Computed values

| Formula | Symmetry | Case | Functional | Remark | Theoretical largest eigenvalue gap in the neighborhood of the Fermi level [eV] | Theoretical energy of the lowest unoccupied state relative to the highest occupied state [eV] | experiment |
|---|---|---|---|---|---|---|---|
| SnGeSe<sub>4</sub> | P-42c | neutral Sn-on-Ge antisite (SnGe), 24-atom cell | DSH | - | 1.914 | 1.914 | - |
| silicon dioxide | Cmc2<sub>1</sub> | S on the O site (SO) (site 5 of 5), 3.12% S | HSEsol | doubtful: the cell isn't fully relaxed | 6.142 | 6.142 | undoped SiO2 (amorphous, fused silica): band gap = 8.9 eV |
| calcium nitride chloride | P6<sub>3</sub>/mmc | neutral Cl vacancy (VCl), 32-atom cell | LDA | - | 1.182 | 0.000 | - |
| CsMg<sub>2</sub>Cd<sub>2</sub>As<sub>3</sub> | P-4m2 | Ba on the Cs site (BaCs), 1 in 4 | HSE06 | - | 1.163 | 0.000 | - |